Task: estimate the revPBE result for BaSrTiPbO₆ [Cm, No. 8].
Answer: alloy formation enthalpy from the Imm2 parent compounds BaSrPb₂O₆ and BaSrTi₂O₆ 31.71 meV atom⁻¹